Simulation summary

With r2SCAN+rVV10, we obtain for the (10-10) surface of MgScCu2 intermetallic [P63/mmc] (7.6 Å thick film) a surface energy γ of 1.85 J m-2.

With r²SCAN, we obtain for the (001) surface of Y3Fe4Ga4 intermetallic [I-43m] (7.3 Å thick film) (remark: doubtful: it includes the strain energy of another functional's geometry) a surface energy γ of 1.49 J m-2.

With WC, we obtain for the (100) surface of Ag2S3 [Fdd2] (9.0 Å film) (remark: doubtful: it includes the strain energy of another functional's geometry) a surface energy γ of 0.38 J m-2.

Calculations on the (100) surface of MgFe4Sn6 intermetallic [I-42m] (9.8 Å thick film) with GGA-PBEsol yield a surface energy γ of 1.22 J m-2.

Calculations on the (100) surface of SrAu2Zn2 intermetallic [I4/mmm] (8.4 Å thick film) with OFR2 (remark: doubtful: it includes the strain energy of another functional's geometry) yield a surface energy γ of 0.91 J m-2.

Calculations on the (100) surface of ScTaCo2Bi2 intermetallic [Pmn21] (8.6 Å thick film) with MACE-MPA-0 (machine-learned potential) yield a surface energy γ of 1.24 J m-2.

With MACE-MPA-0 (machine-learned potential), we obtain for the (11-20) surface of Ba2Rh2Zn intermetallic [R-3m] (4.4 Å thick film) a surface energy γ of 0.52 J m-2.

Calculations on the (010) surface of scandium telluride Sc2Te3 [C2/m] (18.2 Å thick film) with MS1 (remark: doubtful: it includes the strain energy of another functional's geometry) yield a surface energy γ of 0.33 J m-2.